Simulation summary

HfSnSe2Te2 (P-3m1); r²SCAN+D3(BJ) (remark: without LO-TO splitting); highest-frequency Γ mode without LO–TO splitting: 246 cm^-1
CuBiO2 (P6_3/mmc, No. 194); LDA; bulk modulus B: 116 GPa
PbGe4O9 (lead tetragermanate) (C2, No. 5); PBEsol (remark: without LO-TO splitting); highest-frequency Γ mode without LO–TO splitting: 876 cm^-1
GaIrO4 (Cmmm, No. 65); HSE06; V/N: 10.3 Å³ per atom
BaYSe2F (P4/mmm), -3% biaxial strain in the (001) plane; r2SCAN (remark: without LO-TO splitting); highest-frequency Γ mode without LO–TO splitting: 410 cm^-1
Na3BiS4 (I-42m), on the lattice of Ag3BiS4; PET-MAD-S 1.6 (machine-learned potential); frequency of the lowest Γ-point optical mode (negative values denote imaginary frequencies): -54.14 cm^-1
Al2Pt2LaSc (P-3m1, No. 164), at 4 GPa; WC; N(E) within ~0.2 eV of EF: 0.695 states/eV per atom
Ga6RhLa (P4/mmm, No. 123); PET-OMAD-S (machine-learned potential); E_form: -0.51 eV/atom
TeSeO6 (R-3, No. 148), 1 + 1 superlattice; HSE06; calculated energy band gap: 2.54 eV
AlRh5CoMo (Pmmm, No. 47); PET-OMat-S (machine-learned potential); VRH shear modulus G: 120.3 GPa; Young's modulus E in the Hill approximation: 305.4 GPa; ν (Hill average): 0.269; aggregate compressional wave velocity VP: 6.007 km/s; transverse sound velocity vt of the polycrystalline aggregate: 3.378 km/s; θD from the mean sound velocity: 467.6 K
GaBAsSb (Pmm2, No. 25), at 1.5 GPa; LDA; N(E) within ~0.2 eV of EF: 0.047 states/eV per atom
AlNaRbCsH6 (F-43m, No. 216), -1% biaxial strain in the (001) plane; PBEsol; static dielectric constant ε0: 8.5